We ran transition-state theory on rev-vdW-DF2//r2SCAN+rVV10 on the reaction C8H20NSi* → CH2* + C7H18NSi* at a full inhibitor layer of butyl(dimethylamino)dimethylsilane (bound by SiMe2(nBu)(NMe2) → SiC8H20N* + ½ H2; 2.0 per nm²) on clean W(110) surface (1.48 nm² cell) (remark: r2SCAN+rVV10 missed its lab check on layers' densities and losses; with estimated vibrations) and found that its Arrhenius activation energy of the forward reaction at 250 °C is 0.14 eV, its log10 of the first-order rate constant of the forward reaction in s⁻¹ at 250 °C is 11.5 and its log10 of the forward rate per site in s⁻¹ at 250 °C, ignoring the reverse reaction is 11.4.